- HfRu2Ge [Fm-3m]: DFT (PBEsol) density of states N(E) averaged over approximately E<sub>F</sub> ± 0.2 eV 0.096 states/eV per atom, Hill shear modulus 108.0 GPa, E<sub>VRH</sub> 281.4 GPa, C<sub>11</sub> 405.8 GPa, C<sub>12</sub> 154.1 GPa, C<sub>44</sub> 97.47 GPa